r2SCAN+rVV10 predicts that hcp Y (space group P63/mmc, No. 194) (+1.5% uniaxial strain along [11-20], other dimensions held) has a near-Fermi-level density of states (DOS, window half-width ≈ 0.2 eV) of 1.853 states/eV per atom, an average electron speed at the Fermi level of 2.826 10⁵ m/s, a strain energy of 1.693 meV/atom and an axial stress under uniaxial loading (tensile positive) of 1.159 GPa.
GGA-PBE predicts that hcp Mg (remark: doubtful) has a near-Fermi-level density of states (DOS, window half-width ≈ 0.2 eV) of 0.382 states/eV per atom.
SCAN predicts that InAuRb2I6 (space group Fm-3m, No. 225) has a near-Fermi-level density of states (DOS, window half-width ≈ 0.2 eV) of 0.218 states/eV per atom.
GGA-PBEsol gives GeCSi6 (space group Cm, No. 8) (-2.4% biaxial strain in the (100) plane) a near-Fermi-level density of states (DOS, window half-width ≈ 0.2 eV) of 0.130 states/eV per atom, a strain energy of 14.05 meV/atom and an average in-plane stress (tensile positive) of -5.177 GPa.
rSCAN gives Ag3SbTe4 (space group Pm-3m) (remark: doubtful) a near-Fermi-level density of states (DOS, window half-width ≈ 0.2 eV) of 0.447 states/eV per atom.
PBE+rVV10L predicts that PbSiCSn (space group R3m) has a near-Fermi-level density of states (DOS, window half-width ≈ 0.2 eV) of 0.357 states/eV per atom and an average electron speed at the Fermi level of 8.196 10⁵ m/s.
GGA-PBE gives InBPAs (space group R3m) a near-Fermi-level density of states (DOS, window half-width ≈ 0.2 eV) of 0.228 states/eV per atom and an average electron speed at the Fermi level of 4.032 10⁵ m/s.
LDA predicts that SnZrS2Se2 (space group Pm, No. 6) has a near-Fermi-level density of states (DOS, window half-width ≈ 0.2 eV) of 0.202 states/eV per atom.
r²SCAN gives MoMnB2 (space group I-4m2, No. 119) a near-Fermi-level density of states (DOS, window half-width ≈ 0.2 eV) of 0.329 states/eV per atom, a spin polarisation in the vicinity of the Fermi level of -21.28 % and a largest atomic spin magnetic moment of 2.192 Bohr magnetons.
LDA predicts that a sheet of PtSeTe (+0.5% biaxial strain in its plane) has a near-Fermi-level density of states (DOS, window half-width ≈ 0.2 eV) of 0.309 states/eV per atom.
GGA-PBEsol gives CoNiB (space group Ima2) a near-Fermi-level density of states (DOS, window half-width ≈ 0.2 eV) of 1.001 states/eV per atom, a spin polarisation in the vicinity of the Fermi level of -24.37 % and a largest atomic spin magnetic moment of 0.249 Bohr magnetons.
rSCAN gives BaO2 (space group Fm-3m, No. 225) a near-Fermi-level density of states (DOS, window half-width ≈ 0.2 eV) of 2.939 states/eV per atom and an average electron speed at the Fermi level of 1.190 10⁵ m/s.